Simulation summary

| Crystal | Case | Functional | Result |
|---|---|---|---|
| clean Al(111) | Si atom (bonded to 2 N and 2 C) of intact adsorbed SiMe2(NMe2)2, areal coverage of 0.91 per square nanometer | r2SCAN+rVV10 | distance from Si to its nearest bonded N neighbour 1.72 Å; maximum bond distance r$_{max}$(Si–N) 1.85 Å; interatomic distance between bonded Si and C atoms 1.86 Å; vertical position with respect to the top non-H surface atom prior to adsorption 4.0 Å |
| bare β-Si3N4(10-10) | surface Si atom (bonded to 3 N, and to Ru of the adsorbate; 0.5 Å above the adsorbate-free surface's top heavy atom) beside intact adsorbed RuCp2, coverage 0.76 per nm² | r2SCAN+rVV10 | distance from Si to its nearest bonded N neighbour 1.71 Å; maximum bond distance r$_{max}$(Si–N) 1.73 Å; Si–Ru(ads) bond length 2.62 Å |